{"compound": "magnesium dititanate", "space_group": "Cmc2₁, #36", "system": "electrons as charge carriers", "method": "r2SCAN + SOC", "Seebeck coefficient at 600 K (doping 1e+18 per cm³) [μV/K]": -743, "Seebeck coefficient at 600 K (doping 1e+19 per cm³) [μV/K]": -545, "Seebeck coefficient at 600 K (doping 1e+20 per cm³) [μV/K]": -347, "Seebeck coefficient at 600 K (doping 1e+21 per cm³) [μV/K]": -156}
{"compound": "Pd2Sb", "space_group": "Cmc21", "system": "holes", "method": "HSE06 + SOC", "Seebeck coefficient at 600 K (doping 1e+18 per cm³) [μV/K]": -2, "Seebeck coefficient at 600 K (doping 1e+19 per cm³) [μV/K]": -2, "Seebeck coefficient at 600 K (doping 1e+20 per cm³) [μV/K]": -2, "Seebeck coefficient at 600 K (doping 1e+21 per cm³) [μV/K]": 5}
{"compound": "perovskite strontium cerate", "system": "p-type conduction", "method": "HSE06 + SOC", "Seebeck coefficient at 600 K (doping 1e+18 per cm³) [μV/K]": 788, "Seebeck coefficient at 600 K (doping 1e+19 per cm³) [μV/K]": 589, "Seebeck coefficient at 600 K (doping 1e+20 per cm³) [μV/K]": 392, "Seebeck coefficient at 600 K (doping 1e+21 per cm³) [μV/K]": 202}
{"compound": "4H-zinc selenide", "system": "p-type conduction", "method": "r2SCAN + SOC", "Seebeck coefficient at 600 K (doping 1e+18 per cm³) [μV/K]": 594, "Seebeck coefficient at 600 K (doping 1e+19 per cm³) [μV/K]": 397, "Seebeck coefficient at 600 K (doping 1e+20 per cm³) [μV/K]": 207, "Seebeck coefficient at 600 K (doping 1e+21 per cm³) [μV/K]": 70}
{"compound": "copper mercury indium sulfide (Cu₂HgIn₂S₅)", "space_group": "Cm, #8", "system": "electrons as charge carriers", "method": "HSE06 + SOC", "Seebeck coefficient at 600 K (doping 1e+18 per cm³) [μV/K]": -324, "Seebeck coefficient at 600 K (doping 1e+19 per cm³) [μV/K]": -149, "Seebeck coefficient at 600 K (doping 1e+20 per cm³) [μV/K]": -49}
{"compound": "MgTiTeO₆", "space_group": "P3̄1c, #163", "system": "p-type conduction", "method": "HSE06 + SOC", "Seebeck coefficient at 600 K (doping 1e+18 per cm³) [μV/K]": 861, "Seebeck coefficient at 600 K (doping 1e+19 per cm³) [μV/K]": 662, "Seebeck coefficient at 600 K (doping 1e+20 per cm³) [μV/K]": 464, "Seebeck coefficient at 600 K (doping 1e+21 per cm³) [μV/K]": 268}
{"compound": "BaBPO5", "space_group": "P3221", "system": "holes", "method": "r2SCAN + SOC", "Seebeck coefficient at 600 K (doping 1e+18 per cm³) [μV/K]": 700, "Seebeck coefficient at 600 K (doping 1e+19 per cm³) [μV/K]": 501, "Seebeck coefficient at 600 K (doping 1e+20 per cm³) [μV/K]": 304, "Seebeck coefficient at 600 K (doping 1e+21 per cm³) [μV/K]": 110}
{"compound": "YSiTe3", "space_group": "P-31m", "system": "holes", "method": "HSE06 + SOC", "Seebeck coefficient at 600 K (doping 1e+18 per cm³) [μV/K]": 598, "Seebeck coefficient at 600 K (doping 1e+19 per cm³) [μV/K]": 401, "Seebeck coefficient at 600 K (doping 1e+20 per cm³) [μV/K]": 214, "Seebeck coefficient at 600 K (doping 1e+21 per cm³) [μV/K]": 80}
{"compound": "BaCa(CO3)2", "space_group": "P21/m", "system": "electrons", "method": "r2SCAN + SOC", "Seebeck coefficient at 600 K (doping 1e+18 per cm³) [μV/K]": -700, "Seebeck coefficient at 600 K (doping 1e+19 per cm³) [μV/K]": -502, "Seebeck coefficient at 600 K (doping 1e+20 per cm³) [μV/K]": -307, "Seebeck coefficient at 600 K (doping 1e+21 per cm³) [μV/K]": -129}
{"compound": "CuIn₄SbS₈", "space_group": "R3m, #160", "system": "p-type conduction", "method": "r2SCAN + SOC", "remark": "The undoped crystal's own electrons and holes change the coefficient by 10 μV/K or more up to 10²⁰ per cm³ at 300 K, up to 10²⁰ at 600 K and up to 10²¹ at 900 K, and the second set's often at heavier doping and lower temperature too. Those values, of which some even have their sign reversed, hang on the gap, and on giving electrons and holes the same relaxation time. r2SCAN usually makes a gap too narrow. HSE06 gives these bands a gap of 0.36 eV", "Seebeck coefficient at 600 K (doping 1e+18 per cm³) [μV/K]": -38, "Seebeck coefficient at 600 K (doping 1e+19 per cm³) [μV/K]": -24, "Seebeck coefficient at 600 K (doping 1e+20 per cm³) [μV/K]": 113, "Seebeck coefficient at 600 K (doping 1e+21 per cm³) [μV/K]": 103}
{"compound": "In2TeSe2", "space_group": "I41md", "system": "electrons", "method": "r2SCAN + SOC", "Seebeck coefficient at 600 K (doping 1e+18 per cm³) [μV/K]": -384, "Seebeck coefficient at 600 K (doping 1e+19 per cm³) [μV/K]": -198, "Seebeck coefficient at 600 K (doping 1e+20 per cm³) [μV/K]": -85}
{"compound": "double perovskite LiSr₂ReO₆", "space_group": "I4/m, #87", "system": "p-type conduction", "method": "r2SCAN + SOC", "Seebeck coefficient at 600 K (doping 1e+18 per cm³) [μV/K]": 843, "Seebeck coefficient at 600 K (doping 1e+19 per cm³) [μV/K]": 644, "Seebeck coefficient at 600 K (doping 1e+20 per cm³) [μV/K]": 446, "Seebeck coefficient at 600 K (doping 1e+21 per cm³) [μV/K]": 249}